First-principles data

RPBE//rev-vdW-DF2 predicts that the elementary step SiIN(CH₃)₂* → SiN(CH₃)₂* + I* at the Si/Ti-terminated (0001) surface of Ti₅Si₃ (remark: not checked against measurements; the program warned about an electronic state) has a reaction energy E_rxn, non-interacting separate adsorbates of -0.83 eV.